compound & space group & system & method & average surface energy [J m⁻²] & mean direction-averaged surface stress (tensile positive) [N/m] \\
\hline
scandium ruthenium phosphide ScRu₆P₄ & #187 & (101̄0) facet, top layer half a layer of Ru, then 2 P and, on the other side, top layer half a layer of Ru, then 2 Ru & DFT-r2SCAN & 2.39 & 1.7 \\
strontium zirconium tantalum oxide Sr₂ZrTaO₆ & #12 & (111̄) facet, top layer Sr₂O₂, then O and, on the other side, top layer O, then ZrTaO₂ & DFT-r2SCAN & 1.24 & 1.3 \\
Sr6Al7O16 & I-43d & (211) surface, ending in O over SrO2 and, on the other side, ending in O over O and Sr & DFT-r2SCAN & 1.14 & 0.4 \\
strontium palladium silicide SrPd₂Si₂ & #139 & (101) facet, top layer Sr, then Pd and, on the other side, top layer Pd, then Si & DFT-r2SCAN & 1.17 & 1.0 \\